With DFT (LDA), we obtain for Ca2Ru2O7 (Fd-3m) a near-Fermi-level density of states (DOS, window half-width ≈ 0.4 eV) of 0.679 states/eV per atom.
Calculations on TiCoNi4Al8 (P2/m) with DFT (r2SCAN) yield a near-Fermi-level density of states (DOS, window half-width ≈ 0.4 eV) of 0.376 states/eV per atom, a DOS spin polarization near E_F of 15.33 % and a largest local spin magnetic moment μ_spin of 1.115 μB.